*CCHCHCHC(C)CHC → *CCHC(C)CHCHCC + *H over Ru(0001) by rev-vdW-DF2 (remark: this method missed its lab check) => activation barrier relative to the adsorbed reactant 1.38 eV
Si(100)-(2×1), with one H on each dimer atom, reaction Si-H* + BuPO3H2 → Si-O2P(OH)Bu* + H2 (BuPO3H2 = butylphosphonic acid), 1.18 nm² cell by rev-vdW-DF2//r2SCAN+rVV10 (remark: not checked against measurements) => ΔE_rxn (separated reactants → adsorbed products) -1.06 eV, net reaction energy with reactants and products at infinite separation -0.99 eV, gaseous product desorption energy 0.07 eV
B3 AlAs, substitutional Sb on the Al site by DD-RSH-CAM => E(2+/+) - E_VBM 1.07 eV, E_CBM - E(2+/+) 1.17 eV, E(+/0) - E_VBM 1.47 eV, E_CBM - E(+/0) 0.76 eV
aqueous In–O cleavage reaction between NH₂OH (reacting at its O site) and In(OH)₂(H₂O)-OIn(OH)₂(H₂O) (a molecular model of In₂O₃), 3 further explicit waters, etchant at 1 mol/L, a path on which the metal first binds the new group by ωB97M-V/C-PCM//B3LYP-D4 (remark: this method missed its lab check; includes the metal's uptake of water; the metal may hold too few waters; forms with a further bridge, which can be much lower, were left out) => Gibbs free energy of the reactant complex relative to the separated reactants at 25 °C -38.4 kJ mol⁻¹, ΔG‡(TS1) vs. separated reactants (In–O formation, 25 °C) -12.6 kJ mol⁻¹, Gibbs free energy at 25 °C of intermediate Int1 (after the metal binds a new ligand other than water, before bond cleavage) referenced to the infinitely separated reactants -56.3 kJ mol⁻¹, second-intermediate free energy referenced to the free reactants (bond not yet broken, entering group other than water bonded to the metal, 25 °C) -61.6 kJ mol⁻¹, TS3 free energy vs. free reactants (In-O bond rupture, 25 °C) -25.2 kJ mol⁻¹, Gibbs energy ΔG of the post-reactive complex relative to the reactants at infinite separation (25 °C) -25.3 kJ mol⁻¹
a free-standing (100) film of 6 cation layers cut from monoclinic (P21/c) Hf0.5Zr0.5O2, Hf and Zr in alternate planes, with 1 NH3 taken up on each face per 27 Å² cell by one-shot HSE06 on r2SCAN+rVV10 orbitals and geometries (remark: not checked against measurements; sensitive to the arrangement of H; the k-mesh can miss a band edge) => mean electron affinity χ of the two faces, referenced to the bulk conduction band minimum 1.11 eV
O segregated to the Σ75 (3 4̄ 0)/(2 1̄1 10) asymmetric grain boundary (52.2°) in fcc Cu, lowest arrangement found, 8.34 solute atoms per nm² by LAK + Landauer transport (remark: the same calculation in r2SCAN missed its lab check on pure metals' clean boundaries; a lower structure may exist) => segregation-induced change in GB specific resistance 1.647 fΩ m², specific resistance 1.85 fΩ m², electron reflection coefficient R (mean) 68.3 %, Landauer conductance per unit cross-sectional area 0.3695 ×10¹⁵ S/m²
amorphous Al2O3 with 7.2 OH per nm², TiCl4 adsorbed, 1.11 nm² cell, gas at 10 Pa by transition-state theory on ωB97M-V//r2SCAN+rVV10 (remark: not checked against measurements; one patch of a glass that a learned potential made; the slab has a lower form) => log10 of the fractional coverage of physisorbed or chemisorbed intact molecules in equilibrium with the gas at 250 °C, not counting reactions 0.0
Hf₀.₅Zr₀.₅O₂:Al,Ga (P21/c monoclinic), Al on 6.25% and Ga on 6.25% of cation sites, compensating vacancies on 3.12% of O sites, stress-free, one quasi-random Hf14Zr14Al2Ga2O62 cell by DFT-LDA (remark: not checked against measurements; the polar phase is strongly distorted) => E − E_Pca2_1 -43.8 meV per formula unit
ScF₃(100) at its fivefold site, reaction Sc* + F* + SiI4(g) → ScI* + SiFI3(g) at a top Sc atom (originally bonded to 5 F), 1.62 nm² cell by rev-vdW-DF2//r2SCAN+rVV10 (remark: not checked against measurements) => ligand uptake energy (negative = exothermic) -0.37 eV
monoclinic (P21/c) ZrO2 with Gd on 12.5% of the cation sites and compensating vacancies on 3.12% of the O sites, stress-free, one quasi-random Zr28Gd4O62 cell by r2SCAN+rVV10 => average Bader charge per Gd atom 2.20 e, average Bader charge per Zr atom 2.67 e, average Bader charge per O atom -1.35 e
gaseous HNsBu2, name: di-sec-butylamine by binary-encounter-Bethe (BEB) theory on Hartree-Fock orbitals with an ωB97M-V threshold (remark: not checked against measurements) => total electron-impact ionization cross section at 10 eV 0.287 Å², total electron-impact ionization cross section at 12 eV 0.612 Å², total electron-impact ionization cross section at 15 eV 2.30 Å², total electron-impact ionization cross section at 20 eV 7.33 Å², total electron-impact ionization cross section at 30 eV 15.1 Å², total electron-impact ionization cross section at 50 eV 21.9 Å²
C15 Pt₂La, r2SCAN structure by r2SCAN with spin–orbit coupling + Boltzmann transport with a constant mean free path (remark: the same calculation in r2SCAN missed its lab check) => Hall carrier density at 295 K from the absolute value of the average Hall coefficient 0.387 ×10²² cm⁻³, Hall-effect mobility at 295 K per nm of carrier mean free path 5.92 cm² V⁻¹ s⁻¹
amorphous SiO2 on amorphous InGaZnO4, In atom (bonded to 5 O at 2.00 to 2.34 Å; 3.4 Å from the defect's centre; 0.6 Å into the amorphous SiO2 from the interface) at an O vacancy (charge +2; 1.3 Å into the amorphous InGaZnO4 from the interface) in a stack by HSE06 ΔSCF (remark: atoms' shifts narrowly missed their lab check; one small model of the interface; includes a wider rearrangement of the stack; atoms move off their sites; includes this model's interface dipole; not converged with the cell's size) => ΔBE(In 3d) vs. the interior mean of defect-free amorphous InGaZnO₄ 1.48 eV
CH₂C(NH₂)NH₂ adsorbed on NiSi(111) exposing both Ni and Si atoms by detailed balance with unit sticking on r2SCAN+rVV10//rev-vdW-DF2 (remark: the same calculation in rev-vdW-DF2 missed its lab check on binding energies) => desorption rate constant at 200 °C, log10(k/s⁻¹) -8.4, desorption rate constant at 300 °C, log10(k/s⁻¹) -3.7, desorption rate constant at 400 °C, log10(k/s⁻¹) -0.5
elementary step Ru(PF₃)₂* → Ru(PF₃)* + PF₃* on the Ru/Si-terminated (110) surface of RuSi in the CsCl structure type by harmonic transition-state theory on r2SCAN+rVV10//rev-vdW-DF2 (remark: the same calculation in rev-vdW-DF2 missed its lab check on barriers; an earlier saddle may be higher) => decadic logarithm of the forward rate coefficient in s⁻¹ at 200 °C -2.7, decadic logarithm of the forward rate coefficient in s⁻¹ at 300 °C 0.0, decadic logarithm of the forward rate coefficient in s⁻¹ at 400 °C 1.9, log10 of the backward rate constant in site⁻¹ s⁻¹ at 300 °C and unit coverages 2.8
Ag [Fm-3m], Ni on Ag's site at the intrinsic stacking fault on (111) by r2SCAN meta-GGA (remark: this method missed its lab check) => change in fault energy per 1% of sites, estimated for a dilute random solid solution 1.4 mJ/m²
Ta at the Cu(111)/TiN(111) coincidence interface with Ti-terminated TiN, most stable interstitial site, one solute atom per 0.66 nm², matched at 4:3 surface cells, rotated by 30°, TiN strained by -2.4% and -2.4% by r2SCAN meta-GGA (remark: not checked against measurements; an idealized interface, with no sites tried inside the TiN) => energy of the segregated solute minus that of the solute on a substitutional site in bulk Cu 0.86 eV
Sr–Te pair (neutral atoms, isolated), lowest electronic state found, relative to the separate atoms by scalar-relativistic Hartree-Fock (remark: not checked against measurements) => pair potential V(r) at r = 2.2 Å 2.921 eV, pair potential V(r) at r = 2.4 Å 0.392 eV, pair potential V(r) at r = 2.6 Å -0.754 eV
amorphous In-Ga oxide (In:Ga = 3:1), O atom (bonded to 4 In; 3.02 Å from the defect) at an O vacancy holding two H (charge +2; as one H on metal and a hydroxyl; the missing O was bonded to 3 In; nearest metals In at 1.8 Å, In at 2.2 Å, In at 2.3 Å, In at 3.7 Å and In at 3.7 Å) by r2SCAN meta-GGA (remark: such values missed their lab check; a learned potential made the glass) => ¹⁷O quadrupole coupling constant (C_Q) -2.00 MHz, quadrupolar asymmetry parameter η_Q 0.63
an isolated pair of neutral V and Lu atoms, lowest electronic state found, relative to the separate atoms by scalar-relativistic LDA (remark: not checked against measurements) => pair potential V(r) at r = 2.2 Å -2.458 eV
amorphous InGaZnO₄ generated with a cooling rate of 3 K/ps, O atom (bonded to 2 Ga and 2 Zn; 2.82 Å from the defect) at an O vacancy (charge +2; the missing O was bonded to 1 Ga and 2 Zn; nearest metals Ga at 2.0 Å, Zn at 2.1 Å, Zn at 2.7 Å, Ga at 3.1 Å and Ga at 3.1 Å) by LAK on r2SCAN geometries (remark: such values missed their lab check; a learned potential made the glass; the structure isn't a minimum in HSE06; includes a lasting rearrangement of the glass) => ¹⁷O quadrupole coupling constant (C_Q) -2.51 MHz
electron-attachment-induced cleavage of vapor-phase ZrO(OH)₂ into neutral Zr(OH)₂ and the atomic oxygen anion by PBE0-D3(BJ)//ωB97X-D3(BJ) (remark: not checked against measurements; a ground state's spin is unsure) => 0 K thermochemical threshold energy 5.94 eV
Ta(N(CH₃)₂)(NH₃)* → Ta(NH₃)* + N(CH₃)₂* on the N-terminated ε-TaN(101̄1) surface by optB88-vdW//rev-vdW-DF2 (remark: the same calculation in rev-vdW-DF2 missed its lab check) => activation barrier relative to the adsorbed reactant 0.84 eV
monoclinic (P21/c) Hf0.5Zr0.5O2 with Ti on 6.25% of the cation sites, clamped to the polar phase's (111) plane at 0% biaxial strain, in its own lowest orientation, one quasi-random Hf15Zr15Ti2O64 cell by r2SCAN+rVV10 (remark: not checked against measurements; the monoclinic phase is strongly distorted) => one third of the trace of the static dielectric tensor at fixed strain 26.1, low-frequency clamped dielectric constant normal to the film, long axis at about 55° and twofold axis at about 55° to the normal, normal within its acute angle 22.1, direction-averaged optical permittivity 4.81, smallest principal static relative permittivity, strain-clamped 16.8, intermediate principal component of the static permittivity tensor (clamped) 24.9, largest principal static ε_r at constant strain 36.7
gas-phase dissociative ionization e⁻ + Ti(vinyl)(OMe)3 → Ti(OMe)3 + C2H3⁺ + 2 e⁻ by B2GP-PLYP-D3(BJ)//ωB97X-D3(BJ) (remark: not checked against measurements) => 0 K thermochemical threshold energy 11.45 eV
gaseous CH2SiMe3, name: trimethylsilylmethyl radical by ωB97X-D3(BJ) => Hirshfeld charge of the CH₂ group -0.10 e, Hirshfeld charge on Si 0.38 e, q_Hirshfeld per CH₃ group -0.09 e, CH₂ group Hirshfeld spin population 0.85, spin population (Hirshfeld) of the silicon atom 0.09, spin population of each CH₃ moiety from Hirshfeld analysis 0.01
HfCp2Me2 adsorbed on bare α-MoO3(010), coverage 0.77 per nm², intact by RPBE-D3//r2SCAN+rVV10 (remark: not checked against measurements; partly dissociated, with a bond stretched by over 18%; the gap nearly closes, so it's sensitive to the cell and method; at best metastable, as a reacted form is lower in r2SCAN+rVV10) => E_ads (negative for stable adsorption) -0.94 eV
SiIOCH₃* dissociation to CH₃O* + SiI* on TaSi₂(101̄2)-Si by RPBE//rev-vdW-DF2 (remark: not checked against measurements; a pose with a barely broken bond is lower) => reaction energy for separately adsorbed reactants and products -0.59 eV
Ruddlesden-Popper phase Ba₃Sn₂O₇, stress-free, space group I4/mmm, the ideal Ruddlesden-Popper cell's axes a ≤ b, single domain at 0 K and fixed strain by r2SCAN+rVV10 with PBEsol's Born charges and ε∞ => static dielectric tensor component ε_aa 18.6, static dielectric tensor component ε_bb 18.6, ε_c(0) 14.1
SiBrCH₃* → SiCH₃* + Br* on the Si-terminated Mo₃Si(110) surface by harmonic transition-state theory on rev-vdW-DF2 (remark: this method missed its lab check on barriers) => decadic logarithm of the forward rate coefficient in s⁻¹ at 200 °C 11.1, decadic logarithm of the forward rate coefficient in s⁻¹ at 300 °C 11.4, decadic logarithm of the forward rate coefficient in s⁻¹ at 400 °C 11.7, log10 of the backward rate constant in site⁻¹ s⁻¹ at 300 °C and unit coverages 10.1
Sr-doped wurtzite ZnO with Sr on 8.33% of cation sites, stress-free, one quasi-random Zn44Sr4O48 cell by r2SCAN+rVV10 (remark: not checked against measurements) => cell length a 3.286 Å, cell length c 5.242 Å
O overlayer of adatoms on Si-terminated NiSi₂(111), 1.15 nm² cell by rev-vdW-DF2 (remark: not checked against measurements; the surface itself rearranges; lies above a mixture of thinner and denser layers in rev-vdW-DF2) => mean reaction energy per adsorbate for forming the adlayer from O₂(g), at 5.2 nm⁻² -2.67 eV, mean reaction energy per adsorbate for forming the adlayer from O₂(g), at 7.8 nm⁻² -2.85 eV